Calculated properties

CsCu3S2 (P-3m1) by DFT-PBE => volume 28.6 Å³ per atom
CoAgCu2 (P4/mmm), at 2.5 GPa by DFT-PBE => volume 13.0 Å³ per atom